First-principles data

Calculations on Pb2Li2STeF2 [No. 99] with GLLB-SC yield a hole effective mass mh* harmonically averaged over directions of 0.495 m0. With DFT-PBEsol, we obtain for YNi3B2 [No. 191] an elastic stiffness constant C33 of 304.9 GPa, an elastic stiffness constant C44 of 124.3 GPa, a Poisson's ratio (Voigt–Reuss–Hill average) of 0.291, a longitudinal wave speed cL in a polycrystal of 6.782 km/s, an isotropic aggregate VS of 3.679 km/s and a θD from the mean sound velocity of 551.9 K. With r2SCAN+D3(BJ), we obtain for C8H2I4O4 [C2/m] (remark: doubtful) an electron band mass of 0.86 m0. With TM, we obtain for Ag5Sn2 [P-1] (-1.6% biaxial strain in the (010) plane) a DOS within ~0.2 eV of EF of 0.327 states/eV per atom.